First-principles data

1. Cs2SnGeBr6 (Fm-3m, No. 225), 119Sn nuclear gamma resonance (NGR) spectrum: r2SCAN+rVV10 isomer shift against CaSnO3 or SnO2 (Sn) 3.95 mm/s, quadrupole splitting (Sn) 0.00 mm/s
2. YCuSnSe3 (P21/m), 119Sn Mössbauer spectrum: DFT-r2SCAN isomer shift against CaSnO3 or SnO2 (Sn) 3.67 mm/s, quadrupole splitting (Sn) 0.51 mm/s, field gradient Vzz (Sn) -5.99 ×10²¹ V/m², field gradient's asymmetry (Sn) 0.39
3. Sr3YSn6 (R-3c, No. 167), 119Sn nuclear gamma resonance (NGR) spectrum: DFT-r2SCAN isomer shift against CaSnO3 or SnO2 (Sn) 2.08 mm/s, quadrupole splitting (Sn) -0.88 mm/s, field gradient Vzz (Sn) 10.2 ×10²¹ V/m², field gradient's asymmetry (Sn) 0.50
4. Y2Ag3SnTe6 (C2/m), 119Sn Mössbauer spectrum: r2SCAN+rVV10 isomer shift against CaSnO3 or SnO2 (Sn) 2.93 mm/s, quadrupole splitting (Sn) -0.41 mm/s, field gradient Vzz (Sn) 4.92 ×10²¹ V/m², field gradient's asymmetry (Sn) 0.23
5. Sr2SnSb4 (P-4m2, No. 115), 119Sn nuclear gamma resonance (NGR) spectrum: r2SCAN+rVV10 isomer shift against CaSnO3 or SnO2 (Sn) 1.92 mm/s, quadrupole splitting (Sn) -0.01 mm/s, field gradient Vzz (Sn) 0.179 ×10²¹ V/m², field gradient's asymmetry (Sn) 0.00
6. Mg4In15Sn (P4/mmm, No. 123), 119Sn nuclear gamma resonance (NGR) spectrum: DFT-r2SCAN isomer shift against CaSnO3 or SnO2 (Sn) 2.92 mm/s, quadrupole splitting (Sn) -0.34 mm/s, field gradient Vzz (Sn) 4.11 ×10²¹ V/m², field gradient's asymmetry (Sn) 0.00
7. KSn2VCl8 (P-1, No. 2), 119Sn nuclear gamma resonance (NGR) spectrum: r2SCAN+rVV10 isomer shift against CaSnO3 or SnO2 (Sn) 3.96 mm/s, quadrupole splitting (Sn) 0.76 mm/s, field gradient Vzz (Sn) -8.94 ×10²¹ V/m², field gradient's asymmetry (Sn) 0.38
8. BaMgInSn2 (I-4m2), 119Sn Mössbauer spectrum: DFT-r2SCAN isomer shift against CaSnO3 or SnO2 (Sn) 2.21 mm/s, quadrupole splitting (Sn) 1.57 mm/s, field gradient Vzz (Sn) -18.1 ×10²¹ V/m², field gradient's asymmetry (Sn) 0.53
9. CsKSn2O3 (R-3m), 119Sn Mössbauer spectrum: r2SCAN+rVV10 isomer shift against CaSnO3 or SnO2 (Sn) 2.11 mm/s, quadrupole splitting (Sn) 1.81 mm/s, field gradient Vzz (Sn) -21.8 ×10²¹ V/m², field gradient's asymmetry (Sn) 0.00
10. Fr2Sn(NH2)6 (P-3, No. 147), 119Sn nuclear gamma resonance (NGR) spectrum: DFT-r2SCAN isomer shift against CaSnO3 or SnO2 (Sn) 0.41 mm/s, quadrupole splitting (Sn) 0.13 mm/s, field gradient Vzz (Sn) -1.55 ×10²¹ V/m², field gradient's asymmetry (Sn) 0.00
11. BaZnIn2Sn (Imm2), 119Sn Mössbauer spectrum: DFT-r2SCAN isomer shift against CaSnO3 or SnO2 (Sn) 2.25 mm/s, quadrupole splitting (Sn) 1.23 mm/s, field gradient Vzz (Sn) -14.5 ×10²¹ V/m², field gradient's asymmetry (Sn) 0.41
12. Ag2SnF6 (P21/c, No. 14), 119Sn nuclear gamma resonance (NGR) spectrum: DFT-r2SCAN isomer shift against CaSnO3 or SnO2 (Sn) -0.22 mm/s, quadrupole splitting (Sn) -0.21 mm/s, field gradient Vzz (Sn) 2.52 ×10²¹ V/m², field gradient's asymmetry (Sn) 0.24
13. NiSnTe4 (P2/m, No. 10), 119Sn nuclear gamma resonance (NGR) spectrum: r2SCAN+rVV10 isomer shift against CaSnO3 or SnO2 (Sn) 2.25 mm/s, quadrupole splitting (Sn) 0.28 mm/s, field gradient Vzz (Sn) -3.28 ×10²¹ V/m², field gradient's asymmetry (Sn) 0.42
14. RbNpSn2Br8 (P2/m), 119Sn Mössbauer spectrum: DFT-r2SCAN isomer shift against CaSnO3 or SnO2 (Sn) 4.20 mm/s, quadrupole splitting (Sn) 0.33 mm/s, field gradient Vzz (Sn) -3.56 ×10²¹ V/m², field gradient's asymmetry (Sn) 0.83
15. BaSrMg2Sn2 (P-3m1), 119Sn Mössbauer spectrum: DFT-r2SCAN isomer shift against CaSnO3 or SnO2 (Sn) 1.80 mm/s, quadrupole splitting (Sn) -0.03 mm/s, field gradient Vzz (Sn) 0.36 ×10²¹ V/m², field gradient's asymmetry (Sn) 0.00
16. ZrIrSn (F-43m, No. 216), 119Sn nuclear gamma resonance (NGR) spectrum: DFT-r2SCAN isomer shift against CaSnO3 or SnO2 (Sn) 1.52 mm/s, quadrupole splitting (Sn) 0.00 mm/s
17. CoSnGe (F-43m, No. 216), 119Sn nuclear gamma resonance (NGR) spectrum: DFT-r2SCAN isomer shift against CaSnO3 or SnO2 (Sn) 1.72 mm/s, quadrupole splitting (Sn) 0.00 mm/s
18. LiSnN (C2/m), 119Sn Mössbauer spectrum: r2SCAN+rVV10 isomer shift against CaSnO3 or SnO2 (Sn) 2.06 mm/s, quadrupole splitting (Sn) 1.99 mm/s, field gradient Vzz (Sn) -23.4 ×10²¹ V/m², field gradient's asymmetry (Sn) 0.38
19. Pt2NiSn (P4/mmm, No. 123), 119Sn nuclear gamma resonance (NGR) spectrum: DFT-r2SCAN isomer shift against CaSnO3 or SnO2 (Sn) 1.36 mm/s, quadrupole splitting (Sn) 0.16 mm/s, field gradient Vzz (Sn) -1.88 ×10²¹ V/m², field gradient's asymmetry (Sn) 0.00
20. La8Zn2Sn (C2/m, No. 12), 119Sn nuclear gamma resonance (NGR) spectrum: DFT-r2SCAN isomer shift against CaSnO3 or SnO2 (Sn) 1.86 mm/s, quadrupole splitting (Sn) 0.58 mm/s, field gradient Vzz (Sn) -6.84 ×10²¹ V/m², field gradient's asymmetry (Sn) 0.31
21. Nb6FeSn2 (P-62m, No. 189), 119Sn nuclear gamma resonance (NGR) spectrum: DFT-r2SCAN isomer shift against CaSnO3 or SnO2 (Sn) 1.62 mm/s, quadrupole splitting (Sn) -0.91 mm/s, field gradient Vzz (Sn) 10.9 ×10²¹ V/m², field gradient's asymmetry (Sn) 0.00
22. Sc3Sn (Pmmn, No. 59), 119Sn nuclear gamma resonance (NGR) spectrum: DFT-r2SCAN isomer shift against CaSnO3 or SnO2 (Sn) 1.61 mm/s, quadrupole splitting (Sn) -0.40 mm/s, field gradient Vzz (Sn) 4.59 ×10²¹ V/m², field gradient's asymmetry (Sn) 0.59
23. Pt2SnSb3 (Pm, No. 6), 119Sn nuclear gamma resonance (NGR) spectrum: DFT-r2SCAN isomer shift against CaSnO3 or SnO2 (Sn) 2.05 mm/s, quadrupole splitting (Sn) 0.87 mm/s, field gradient Vzz (Sn) -10.4 ×10²¹ V/m², field gradient's asymmetry (Sn) 0.19
24. Ti4Zn3Sn (Pmma, No. 51), 119Sn nuclear gamma resonance (NGR) spectrum: DFT-r2SCAN isomer shift against CaSnO3 or SnO2 (Sn) 1.61 mm/s, quadrupole splitting (Sn) 1.15 mm/s, field gradient Vzz (Sn) -13.4 ×10²¹ V/m², field gradient's asymmetry (Sn) 0.43